Computed values

Hf3 Mo1 N6 Sc1 Ti1 [C2, No. 5]; r2SCAN; V/N: 11.0 Å³/atom
Cr4C3N [Fmm2]; r2SCAN; V/N: 8.1 Å³/atom
Ge1 O6 Ti2 [Ibam, No. 72]; HSEsol; V/N: 19.3 Å³/atom
Ir1 Se3 Si1 [R-3, No. 148]; rev-vdW-DF2; V/N: 21.3 Å³/atom